Calculated properties

Crystal & Case & Method & Remark & Initial-state Ga 1s binding-energy shift (relative to its element's mean in the defect-free film) [eV] & Initial-state Ga 1s binding-energy shift (relative to the same atom without the defect) [eV] \\
\hline
a-InGaO (In:Ga = 1:5) & Ga atom (bonded to 6 O; 3.85 Å from the defect) at an O vacancy holding one H (charge +1; as H on metal; the missing O was bonded to 1 In and 2 Ga; nearest metals Ga at 1.7 Å, In at 2.2 Å, Ga at 2.8 Å, Ga at 3.0 Å and Ga at 3.3 Å) & r²SCAN & not checked against measurements; a learned potential made the glass; includes a lasting rearrangement of the glass; without the cell's charged background, about 0.2 eV higher per unit of positive charge; with the core hole its sign may differ & -0.21 & 0.05 \\
a-InGaO (In:Ga = 1:2) & Ga atom (bonded to 5 O; 3.92 Å from the defect) at an O vacancy holding two H (charge 0; as two H on metals; the missing O was bonded to 2 In and 1 Ga; nearest metals Ga at 1.9 Å, Ga at 2.7 Å, In at 2.9 Å, Ga at 3.2 Å and In at 3.3 Å) & r²SCAN & not checked against measurements; a learned potential made the glass; with the core hole its sign may differ & 0.05 & -0.08 \\